Computed values

With r2SCAN, we obtain for ordered Sr₀.₅Ca₀.₅Cu₅ [Pmmm] a N_4d(EF) of Sr in states/(eV·Sr atom) of 0.59, a N_3d(EF) of Ca in states/(eV·Ca atom) of 0.41 and a N_3d(EF) of Cu in states/(eV·Cu atom) of 0.10.
With r2SCAN, we obtain for MgTiNb [P4/nmm] a width of the energy range where the principal components of Re ε differ in sign of 0.00 eV and an average interband dielectric loss factor ε″ over the 800–2500 nm band of 53.
With r2SCAN, we obtain for the Mössbauer hyperfine parameters of 193Ir in Ca₂IrAu₃Ga₄ [P4̄m2] an isomer shift at Ir nuclei with respect to a metallic Ir absorber of -0.56 mm/s.
With r2SCAN+rVV10, we obtain for Fr2Hg3Te2 [C2/m] a distance to the convex hull of 55 meV/atom, a mass per unit volume of 7.73 g/cm3 and an E_form (SOC) of -0.579 eV atom⁻¹.